## Mo (Im-3m, cubic)
RPBE on rescaled r2SCAN geometries results
remark: not checked against measurements
bulk Sharvin conductance per unit area in the [110] direction at 300 K: 1.17 ×10¹⁵ S/m²

## reaction IrH(PF3)4(g) + 5/2 [Al(N(CH3)2)3]2(g) → IrAl(s) + 4 AlF3(g) + 15 CH3NCH2(g) + 2 H2(g) + 4 PH3(g)
RPBE//rev-vdW-DF2 results
remark: this method missed its lab check, putting depositions too far uphill
ΔE_rxn (electronic): 9.53 eV
ΔG_rxn (200 °C, each gas at 1 bar): -10.49 eV
ΔG_rxn (300 °C, each gas at 1 bar): -14.05 eV
ΔG_rxn (400 °C, each gas at 1 bar): -17.61 eV

## beta-Si3N4, C(N)-O(i) complex, charge 0, spin 1/2, on the N site with 3 Si at a mean 1.74 Å, about Cs symmetry, nucleus: Si with 3 N at 1.72 to 1.73 Å and 1 C at 1.89 Å, 2.54 Å from the atom with the most spin, mean of 2 alike
r2SCAN on HSE06 geometries results
atomic spin population (Voronoi partitioning): 0.052 electrons

## Si, V(Si)-O(i) complex, charge +1, spin 1/2, about C2v symmetry, nucleus: Si with 4 Si at 2.35 to 2.37 Å, 3.63 Å from the atom with the most spin, mean of 4 alike
PBEsol on HSE06 geometries results
remark: another electronic state than HSE06's
atomic spin population (Voronoi partitioning): 0.010 electrons

## unsupported 8-cation-layer Hf0.5Zr0.5O2 (-101) slab cleaved from the monoclinic P21/c phase, Hf and Zr in alternate planes, with 1 NH3 taken up on each face per 35 Å² cell
r2SCAN+rVV10 results
remark: not checked against measurements
average bond length d_avg in cation layer 1 from the surface (mean of both sides of the slab): 2.100 Å
average bond length d_avg in cation layer 2 from the surface (mean of both sides of the slab): 2.132 Å
average bond length d_avg in cation layer 3 from the surface (mean of both sides of the slab): 2.137 Å
average bond length d_avg in cation layer 4 from the surface (mean of both sides of the slab): 2.135 Å

## substrate-free MoS2 monolayer with sulfur vacancies on 1/16 of its top-face S sites and adsorbed GeH4, coverage 0.72 per nm², intact
r2SCAN+rVV10 results
shortest non-bonded adsorbate Ge to surface S distance: 3.90 Å
largest Ge-H bond length change upon adsorption: 0.003 Å

## D024 ZrPt3, r2SCAN structure
HSE06 results
average Fermi velocity: 6.50 ×10⁵ m/s

## RuAl(100) slab with one As atom substituted at the Ru site 4.3 Å below its Al-terminated surface
RPBE on rescaled rev-vdW-DF2 geometries results
remark: the same calculation in rev-vdW-DF2 missed its lab check on pure metals
As-on-Ru defect formation energy E_f (chemical potentials: gas-phase AsH3 − 3/2 H2 for As, elemental solid for Ru): 0.87 eV